Computed values

With r2SCAN meta-GGA, we obtain for cleavage along the (110) plane of SrTiO3 (Pm-3m, No. 221) (cubic perovskite structure, a cut that shares one atomic plane's atoms between the two sides, with O outermost on both sides) (remark: not checked against measurements; in r2SCAN the structure is unstable, or nearly so, even before it's strained; this cut was chosen for its relaxed work, and a flat one may break fewer bonds) a rigid work of separation (both faces together, unrelaxed) of 4.77 J/m², a peak traction (in rigid separation) of 31.9 GPa, an opening at the peak traction of 0.55 Å and a rigid work of separation per broken bond of 0.80 eV.
Calculations on cleavage along the (11-22) plane of AlN (P63mc, No. 186) (wurtzite structure, a corrugated cut whose sides interlock by 0.31 Å, with Al outermost on one side and N on the other) with r2SCAN+rVV10 on r2SCAN geometries (remark: not checked against measurements; may depend on the slab's thickness; this cut was chosen for its relaxed work, and a flat one may break fewer bonds) yield a rigid work of separation (both faces together, unrelaxed) of 9.27 J/m².
With PBEsol on rescaled r2SCAN geometries, we obtain for cleavage along the (111) plane of TiO2 (P42/mnm, No. 136) (rutile-type structure, a corrugated cut whose sides interlock by 0.24 Å, with O outermost on both sides) (remark: not checked against measurements; may depend on the slab's thickness; this cut was chosen for its relaxed work, and a flat one may break fewer bonds) a rigid work of separation (both faces together, unrelaxed) of 5.80 J/m².